{"formula": "amorphous InGaZnO4 of low density (5.24 g/cm³)", "case": "11 non-hydroxyl O atoms (those within 4 Å of the defect) at interstitial H (charge +1; as a hydroxyl; nearest metals In at 2.4 Å, In at 2.6 Å, Ga at 2.9 Å, Ga at 3.0 Å and Zn at 3.2 Å)", "xc": "r²SCAN", "remark": "not checked against measurements; a learned potential made the glass; without the cell's charged background, about 0.2 eV higher per unit of positive charge", "site-averaged initial-state O 1s CLBE shift relative to the same sites without the defect [eV]": 0.17}
{"formula": "amorphous In-Ga mixed oxide with a molar In-to-Ga ratio of 3:1", "case": "11 O atoms (those within 4 Å of the defect) at an O vacancy (charge 0; the missing O was bonded to 2 In and 1 Ga; nearest metals Ga at 1.6 Å, In at 2.0 Å, In at 2.2 Å, Ga at 3.0 Å and In at 3.5 Å)", "xc": "r²SCAN", "remark": "not checked against measurements; a learned potential made the glass", "site-averaged initial-state O 1s CLBE shift relative to the same sites without the defect [eV]": 0.06}
{"formula": "amorphous In-Zn mixed oxide with a molar In-to-Zn ratio of 1:2", "case": "13 O atoms (those within 4 Å of the defect) at an O vacancy holding one H (charge -1; as H on metal; the missing O was bonded to 1 In and 3 Zn; nearest metals In at 1.9 Å, Zn at 1.9 Å, Zn at 2.3 Å, Zn at 2.4 Å and Zn at 3.6 Å)", "xc": "r²SCAN", "remark": "not checked against measurements; a learned potential made the glass; it may ionize in a larger cell; metals trap two of the electrons, and in HSE06 such forms are almost never as stable as charge +1; without the cell's charged background, about 0.2 eV higher per unit of positive charge", "site-averaged initial-state O 1s CLBE shift relative to the same sites without the defect [eV]": -0.02}
{"formula": "a-In–Ga–Zn–O with cation ratio In:Ga:Zn = 2:1:1", "case": "12 O atoms (those within 4 Å of the defect) at an O vacancy (charge 0; the missing O was bonded to 1 In, 1 Ga and 2 Zn; nearest metals In at 1.5 Å, Ga at 1.8 Å, Zn at 1.8 Å, Zn at 2.8 Å and Ga at 3.7 Å)", "xc": "r²SCAN", "remark": "not checked against measurements; a learned potential made the glass", "site-averaged initial-state O 1s CLBE shift relative to the same sites without the defect [eV]": 0.05}
{"formula": "amorphous HfO2 between TiN(001) electrodes", "case": "model's 28 O atoms bonded to four Hf in the amorphous HfO2 in a stack", "xc": "PBEsol on r2SCAN geometries", "remark": "atoms' shifts narrowly missed their lab check; one small model of the interface; the stack has a lower, rebuilt form; the shift's zero is unsure by a few tenths of an eV", "average initial-state O 1s core-level shift relative to the mean line in amorphous HfO2 3 to 5.5 Å from the metal [eV]": 0.17, "minimum initial-state O 1s core-level shift relative to the mean line in amorphous HfO2 3 to 5.5 Å from the metal [eV]": -0.22, "maximum initial-state O 1s core-level shift relative to the mean line in amorphous HfO2 3 to 5.5 Å from the metal [eV]": 0.70}
{"formula": "a-In–Ga–Zn–O with cation ratio In:Ga:Zn = 10:1:1", "case": "13 O atoms (those within 4 Å of the defect) at interstitial H (charge -1; as H on metal; nearest metals In at 1.9 Å, In at 2.3 Å, In at 2.9 Å, Ga at 3.1 Å and Ga at 3.4 Å)", "xc": "r²SCAN", "remark": "not checked against measurements; a learned potential made the glass; usually not the lowest form at this charge; without the cell's charged background, about 0.2 eV higher per unit of positive charge", "site-averaged initial-state O 1s CLBE shift relative to the same sites without the defect [eV]": -0.01}
{"formula": "a-In–Ga–Zn–O with cation ratio In:Ga:Zn = 4:2:3", "case": "96 O atoms, defect-free, melt-quenched sample 1", "xc": "r²SCAN", "remark": "not checked against measurements; a learned potential made the glass", "site-averaged O 1s binding energy shift ΔE_B without final-state effects for the 12 atoms with a first coordination shell of 2 In and 1 Ga, relative to the overall O average [eV]": -0.07, "site-averaged O 1s binding energy shift ΔE_B without final-state effects for the 3 atoms with a first coordination shell of 2 In and 2 Ga, relative to the overall O average [eV]": 0.27, "average initial-state O 1s binding energy shift of the 5 atoms coordinated by 2 In, 1 Ga and 1 Zn relative to the overall O average [eV]": 0.03, "site-averaged O 1s binding energy shift ΔE_B without final-state effects for the 3 atoms with a first coordination shell of 2 In and 1 Zn, relative to the overall O average [eV]": -0.08, "site-averaged O 1s binding energy shift ΔE_B without final-state effects for the 10 atoms with a first coordination shell of 2 In and 2 Zn, relative to the overall O average [eV]": -0.10, "initial-state O 1s core-electron binding energy (CEBE) relative to the mean of all O atoms, averaged across the 4 with bonds to 3 In [eV]": -0.25}
{"formula": "a-In–Ga–Zn–O with cation ratio In:Ga:Zn = 1:1:4", "case": "12 O atoms (those within 4 Å of the defect) at interstitial H (charge -1; as H on metal; nearest metals Ga at 1.5 Å, Ga at 2.3 Å, Zn at 2.5 Å, Zn at 3.0 Å and Ga at 3.1 Å)", "xc": "r²SCAN", "remark": "not checked against measurements; a learned potential made the glass; usually not the lowest form at this charge; without the cell's charged background, about 0.2 eV higher per unit of positive charge", "site-averaged initial-state O 1s CLBE shift relative to the same sites without the defect [eV]": -0.20}
{"formula": "amorphous In-Ga-Zn oxide (In:Ga:Zn = 1:2:1)", "case": "15 O atoms (those within 4 Å of the defect) at an O vacancy holding one H (charge -1; as H on metal; the missing O was bonded to 3 Ga; nearest metals In at 1.6 Å, Zn at 1.7 Å, In at 2.6 Å, Ga at 2.7 Å and Zn at 3.9 Å)", "xc": "r²SCAN", "remark": "not checked against measurements; a learned potential made the glass; metals trap two of the electrons, and in HSE06 such forms are almost never as stable as charge +1; without the cell's charged background, about 0.2 eV higher per unit of positive charge", "site-averaged initial-state O 1s CLBE shift relative to the same sites without the defect [eV]": -0.09}
{"formula": "a-In–Ga–Zn–O with cation ratio In:Ga:Zn = 3:1:1", "case": "11 O atoms (those within 4 Å of the defect) at interstitial H (charge -1; as H on metal; nearest metals In at 1.8 Å, In at 2.2 Å, Ga at 2.6 Å, In at 2.8 Å and In at 3.4 Å)", "xc": "r²SCAN", "remark": "not checked against measurements; a learned potential made the glass; usually not the lowest form at this charge; includes a lasting rearrangement of the glass; without the cell's charged background, about 0.2 eV higher per unit of positive charge", "site-averaged initial-state O 1s CLBE shift relative to the same sites without the defect [eV]": -0.04}